formula	symmetry	functional	mean atoms-in-molecules (AIM) charge on Ca [e]	mean atoms-in-molecules (AIM) charge on Ti [e]	mean atoms-in-molecules (AIM) charge on S [e]
CaTiS3	Pnma	r²SCAN	1.53	1.88	-1.14